Compound  Symmetry  System  Theory  Remark  Result
amorphous Si3N4 with 4.3 NH2 and 4.3 NH per nm²  -  reaction N-H* + SiMe3(NMe2) → N-SiMe3* + HNMe2 (SiMe3(NMe2) = (dimethylamino)trimethylsilane), 1.16 nm² cell, gas at 10 Pa  transition-state theory on HSE06-D3(BJ)//r2SCAN+rVV10  r2SCAN+rVV10 missed its lab check on sticking probabilities; its edge-sharing tetrahedra may be unusually reactive; one patch of a glass that a learned potential made; the slab has a lower form  Arrhenius activation energy referenced to the adsorbed state at 250 °C 1.34 eV; log10 of the rate constant from the adsorbed state in s⁻¹ at 250 °C -1.5; log10 of the back-reaction rate constant in s⁻¹ at 250 °C -4.6; log10 of the reaction probability at 250 °C -13.0
amorphous In-Ga-Zn oxide (In:Ga:Zn = 2:1:1)  -  O atom (of a hydroxyl; neighbours Ga at 1.94 Å (which has 4 O), Zn at 2.19 Å (5 O), Zn at 2.31 Å (4 O); H at 0.973 Å; 0.97 Å from the defect) at interstitial H (charge +1; as a hydroxyl; nearest metals Zn at 2.4 Å, Ga at 2.5 Å, In at 2.7 Å, Zn at 2.8 Å and Ga at 3.1 Å)  r2SCAN ΔSCF  a learned potential made the glass; without the cell's charged background, about 0.2 eV higher per unit of positive charge  ΔBE(O 1s) relative to the O mean in the defect-free film 1.88 eV
Ti5Ge3  P63/mcm  r2SCAN structure  r2SCAN with spin–orbit coupling  -  Sharvin conductance per unit area through the (0001) plane 0.376 ×10¹⁵ S/m²; Sharvin conductance per unit area through the (10-10) plane 0.263 ×10¹⁵ S/m²; Sharvin conductance per unit area through the (11-20) plane 0.264 ×10¹⁵ S/m²; Sharvin conductance per unit area through the (10-11) plane 0.355 ×10¹⁵ S/m²
intermediate minimum on the reaction profile for Si–O scission by OH⁻ in the water-solvated SiO2 model cluster Si(OH)F2-OSi(OH)3  -  3 further explicit waters, etchant at 1 mol/L, associative path; at this point: adduct  B3LYP-D4/C-PCM  -  Si–O distance to the leaving group 1.653 Å
intrinsic (111) stacking fault in a random A1-type Cu0.25Au0.75 solid solution  -  without segregation  RPBE on r2SCAN geometries  the same calculation in r2SCAN missed its lab check  areal fault energy 38.8 mJ/m²
interstitial H in amorphous In-W oxide (In:W = 14:1)  -  charge -1, as a hydroxyl whose O is bonded to In at 2.23 Å, In at 2.38 Å, In at 2.55 Å, with the next O 2.04 Å from H  r²SCAN  a learned potential made the glass; this method's wavenumbers just missed their lab check  harmonic ν(O-H) 3632 cm^-1; interatomic distance of the O–H bond 0.972 Å; Bader charge of H 0.58 e
InGaZnO4 in a low-density amorphous state at 4.75 g/cm³  -  H atom (neighbours Ga at 1.65 Å (which has 3 O), In at 1.96 Å (3 O); nearest O at 2.78 and 2.80 Å) at an O vacancy holding one H (charge -1; as H on metal; the missing O was bonded to 2 In and 1 Ga; nearest metals Ga at 1.9 Å, In at 2.0 Å, In at 3.1 Å, Zn at 3.1 Å and In at 3.8 Å)  HSE06 on r2SCAN geometries  such values missed their lab check, which had only other elements; a learned potential made the glass; it may ionize in a larger cell; metals trap two of the electrons, and in HSE06 such forms are almost never as stable as charge +1  ²H quadrupolar coupling constant (C_Q) 0.057 MHz; EFG asymmetry parameter η 0.56
polar orthorhombic (Pca21) ZrO2 with N on 1.56% of the anion sites and F on 1.56% of the anion sites  -  stress-free, Zr32O62NF cell, single domain, axis 1 the long one and 3 along the polarization as counted from fluorite  PBEsol  not checked against measurements  33 component of the piezoelectric stress tensor e -1.40 C m⁻²; 31 component of the piezoelectric stress tensor e -1.50 C m⁻²; 32 component of the piezoelectric stress tensor e -1.72 C m⁻²; 15 component of the piezoelectric stress tensor e -0.26 C m⁻²; 24 component of the piezoelectric stress tensor e 0.74 C m⁻²
p(2×2) asymmetric-dimer reconstruction of clean Si(100)  -  C atom (bonded to H, O and 2 C) of intact adsorbed AlMe2(OiPr), coverage 0.85 per nm²  PBEsol ΔSCF on r2SCAN+rVV10 geometries  its lab check passed, but had no case like this; at best metastable, as a reacted form is lower; less sure, as electrons probably drifted into a level that the hole pulls down  EB(C 1s) (adsorbate-free surface E_vac = 0, calibrated to one experimental line) 291.75 eV
gas-phase reaction InMe2(NHEt) → InMe2(NH2) + C2H4  -  -  transition-state theory on ωB97M-V//PBE0-D3(BJ)  not checked against measurements  log10 k∞ (s⁻¹) at 200 °C -16.5; log10 k∞ (s⁻¹) at 300 °C -11.3; log10 k∞ (s⁻¹) at 400 °C -7.6
unsupported 3-cation-layer (001) slab cleaved from ferroelectric o-HfO2 (Pca21)  -  polar axis c, 1×2 cell, with 1 × (O²⁻ added on the positive face and O²⁻ taken off on the negative face) per 52 Å² cell  r2SCAN+rVV10  not checked against measurements; it may have no barrier to the lower form; only metastable  in-plane surface stress τ in the direction of the 5.01 Å cell vector (positive in tension) -0.44 N/m; τ⊥ (surface stress normal to the 5.01 Å cell edge, tension positive) 0.87 N/m; abs. shear surface stress (along the 5.01 Å cell axis) 0.51 N/m
w-GaN with Be at 12.5% of the metal sites and charge-balancing vacancies at 4.17% of the N sites  -  stress-free, one quasi-random Ga42Be6N46 cell, single domain  r2SCAN+rVV10  not checked against measurements  33 component of the piezoelectric stress tensor e 0.74 C m⁻²; 31 component of the piezoelectric stress tensor e -0.42 C m⁻²; 15 component of the piezoelectric stress tensor e -0.28 C m⁻²; e31,eff of a substrate-clamped thin film -0.61 C m⁻²
N + Pd system (two neutral atoms in free space)  -  lowest electronic state found, relative to the separate atoms  scalar-relativistic ωB97M-V  not checked against measurements  interaction energy ΔE_int at 1 Å 36.34 eV; interaction energy ΔE_int at 1.1 Å 20.67 eV; interaction energy ΔE_int at 1.2 Å 11.10 eV; interaction energy ΔE_int at 1.3 Å 5.299 eV; interaction energy ΔE_int at 1.4 Å 1.884 eV; interaction energy ΔE_int at 1.5 Å -0.049 eV
scandium trialuminide  Pm-3m  Sc vacancy at the antiphase boundary on (111), with a shift of 1/2[1-10]  r2SCAN (VASP)  -  relaxation volume far from the fault -6.4 Å^3
perovskite phase of BiScO3  -  stress-free, space group R3c, pseudocubic axes a ≤ b ≤ c  r2SCAN+rVV10  not checked against measurements; the cell is polar, so this may be a frozen ferroelectric's response  polarization P from ionic displacements and formal charges 73.3 μC/cm2
gas-phase abstraction Rh(acac)3 + OH → Rh(CH3C(O)CHC(CH2)O)(acac)2 + H2O  -  acac: acetylacetonate  r2SCAN-D4//ωB97X-D3(BJ)  the same calculation in ωB97M-V missed its lab check on transition metals' reaction enthalpies  enthalpy change of the reaction at 298 K -107.2 kJ/mol
boron phosphide  F-43m  S substituting for P at the (111) coherent twin boundary, a rotation twin, charge +1, relative to its site in the bulk on the polar fault's lower-energy side  r2SCAN (VASP)  not checked against measurements; uncertain by about 0.005 eV from the potential step across the fault  relative energy of the site with local hexagonal stacking 1.0 Å from the fault midplane on the cation-face side 0.050 eV; relative energy of the site in a cubic-stacked layer 1.6 Å from the fault centre towards the anion-terminated face 0.019 eV; site energy at 3.6 Å from the fault center toward the cation face (cubic stacking) 0.057 eV; relative energy of the site in a cubic-stacked layer 4.3 Å from the fault centre towards the anion-terminated face -0.003 eV; relative energy of the site in a cubic-stacked layer 6.9 Å from the fault centre towards the anion-terminated face -0.001 eV
gaseous Ag(PMe3)  -  name: (trimethylphosphine)silver  ωB97X-D3(BJ)  -  zero-point vibrational energy (ZPVE) 3.115 eV
bare Cu(110)  -  butanethiol adsorbed, 1.08 nm² cell  r2SCAN+rVV10  -  ΔE_ads for the molecularly adsorbed state (negative = stable) -1.38 eV
Si-Si bond cleavage in Si(OH)3-SiH3 (a cluster model of silicon) by OH⁻ in aqueous solution  -  3 further explicit waters, etchant at 1 mol/L, associative path  DLPNO-CCSD(T)/CBS//B3LYP-D4 plus ωB97M-V/SMD solvation  this method missed its lab check  overall free-energy barrier ΔG‡ (25 °C, largest climb from the reactants or any earlier minimum) 51.3 kJ/mol; log10 of the Eyring rate constant per bond (s⁻¹) at 25 °C and 1 M etchant 3.8
clean Ru(0001) surface  -  surface Ru atom (bonded to H and 9 Ru; level with the adsorbate-free surface's top heavy atom; one of 3 alike) beside adsorbed atomic H, coverage 0.99 per nm²  PBEsol ΔSCF on r2SCAN+rVV10 geometries  -  Ru 3d5/2 BE (vs. EF, one-point calibration to experiment) 279.69 eV; ΔEB(Ru 3d5/2) relative to the substrate line -0.30 eV
O vacancy close to the Ge(001)/GeO2 interface  -  2.1 Å into the amorphous GeO2 from interface 1, total charge 0, reaction: Ge-Ge + H2 → Ge-H + H-Ge  HISS + transition-state theory with a kT/h prefactor  one path at one site in one model; may include a change elsewhere in the stack; not checked against measurements  log10(k_forward [s⁻¹]), ZPE included, at 125 °C -22.9; log10(k_forward [s⁻¹]), ZPE included, at 400 °C -8.0; log10 of the backward rate constant in s⁻¹, including ZPE correction, at 125 °C -13.2; log10 of the backward rate constant in s⁻¹, including ZPE correction, at 400 °C -2.3
dried amorphous SiO2, with strained, exposed Si and 1.4 free OH per nm²  -  O atom (bonded to C, and to Si of the surface) of intact adsorbed MeCHO, coverage 0.69 per nm²  r2SCAN+rVV10  one small patch, and a learned potential made the glass; the surface is metastable, as it has a lower form; at best metastable, as a reacted form is lower  d_O-C 1.24 Å; O(adsorbate)-Si(surface) bond distance 1.84 Å; z − z(top heavy atom of the adsorbate-free surface) 0.2 Å
Hf(OH)3-NH2 + H2O2 reaction (aq, Hf–N cleavage, O–O retained, cluster model of oxidized Hf nitride surface)  -  3 further explicit waters, etchant at 1 mol/L, a path on which the metal first binds the new group  r2SCAN-D4/SMD//B3LYP-D4  this method missed its lab check; the metal has fewer neighbors than in many solids, so may react far more easily than its film; the metal may hold too few waters; ωB97M-V's barriers on metals are below measured ones  overall free-energy barrier ΔG‡ (25 °C, largest climb from the reactants or any earlier minimum) 50.4 kJ/mol; log10 of the Eyring rate constant per bond (s⁻¹) at 25 °C and 1 M etchant 4.0
clean RuAl(110)  -  surface Ru atom (bonded to 6 Al and 4 Ru, and to Cl of the adsorbate; 0.1 Å above the adsorbate-free surface's top heavy atom) beside intact adsorbed SiMe3Cl, coverage 1.00 per nm²  RPBE ΔSCF on r2SCAN+rVV10 geometries  its lab check passed, but had no case like this; its calibration, in a metal, may not carry over; at best metastable, as a reacted form is lower  Ru 3d5/2 BE (vs. EF, one-point calibration to experiment) 278.74 eV
amorphous In-Zn oxide (In:Zn = 1:1)  -  O atom (neighbours Zn at 1.97 Å (which has 3 O), In at 2.12 Å (5 O), In at 2.23 Å (5 O), In at 2.27 Å (6 O); 2.7 Å from the defect) at an O vacancy (charge +2; the missing O was bonded to 2 In and 2 Zn; nearest metals Zn at 2.3 Å, In at 2.5 Å, In at 2.7 Å, Zn at 3.1 Å and Zn at 3.2 Å), 1 eV broadening, energy scale calibrated to ZnO's measured peak  LAK with a full core hole on r2SCAN geometries  such values missed their lab check; a learned potential made the glass  O K-edge onset energy (σ = 0.25 Mb) 531.40 eV; intensity-weighted mean energy of the O K-edge absorption (528–548 eV) 538.19 eV; photon energy of the 1st of 2 absorption maxima at the oxygen K edge 533.3 eV; position of the 2nd of 2 oxygen K-edge absorption peaks 538.4 eV
crystalline LaCl3  P63/m  etch reaction LaCl3(s) + NH3(g) → LaCl3(NH3)(g)  r2SCAN+rVV10  -  ΔE_overall per atom removed 2.23 eV
tetragonal P42/nmc HfO2 with Ga and Nb substituting 12.5% and 12.5% of the cations, respectively  -  stress-free, one quasi-random Hf24Ga4Nb4O64 cell  HSE06 on r2SCAN+rVV10 geometries  not checked against measurements; the tetragonal cell is distorted, and is tetragonal only on average  E_HOMO − E_HOMO(polar Pca2_1 phase), anion-aligned -0.21 eV; conduction-band offset relative to the polar Pca21 phase (anion-aligned) -0.10 eV
TiO2/ZrO2 superlattice (rutile phase, (100) stacking)  -  2 and 2 cation planes in turn, stress-free, space group Pc, the ideal rutile cell's axes  PBEsol  not checked against measurements  a 4.716 Å; lattice parameter b 4.707 Å; lattice constant c 3.147 Å; V/Z 34.93 Å^3; max. cell-angle deviation from 90° 0.2 deg
F on O's site in amorphous In-Ga-Zn oxide (In:Ga:Zn = 3:1:1)  -  at an O site originally bonded to Zn at 1.91 Å, In at 2.02 Å, In at 2.03 Å, Fermi level at the conduction band minimum, against ½F2 and ½O2  r²SCAN  a learned potential made the glass; not checked against measurements; one site in one model; the ion has left its site, so it's more like an interstitial near a neutral vacancy; in a larger cell the conduction band may take its electrons; includes a lasting rearrangement of the glass  E_form, charge state -1 1.25 eV
the reaction Hf(NH)I2* → HfNI2* + H* on Hf/N-terminated HfN(100)  -  -  rev-vdW-DF2  the program warned about an electronic state; the barrier may be too low, as DFT didn't follow the whole path  nitrogen-hydrogen distance in the activated complex (bond being broken) 1.38 Å; absolute value of the transition-state imaginary frequency, frozen slab 1292 cm^-1; net Bader charge of the adsorbate at the transition state -1.09 e; E_ZPE(TS) − E_ZPE(IS) -0.12 eV
amorphous Al2O3 surface with an OH density of 7.2 nm⁻²  -  reaction SiH4 → SiH3* + H*, 1.11 nm² cell, gas at 10 Pa  transition-state theory on HSE06-D3(BJ)//r2SCAN+rVV10  r2SCAN+rVV10 missed its lab check on sticking probabilities; includes a surface proton's move; one patch of a glass that a learned potential made; the product can fall back, so it assumes a further step that takes 1 s; the slab has a lower form; with estimated vibrations  log10 of the site-normalised net rate (s⁻¹) at 150 °C, parallel reactions not considered -15.9; log10 of the site-normalised net rate (s⁻¹) at 250 °C, parallel reactions not considered -15.5; log10 of the site-normalised net rate (s⁻¹) at 350 °C, parallel reactions not considered -15.3; log10 of the site-normalised net rate (s⁻¹) at 450 °C, parallel reactions not considered -15.1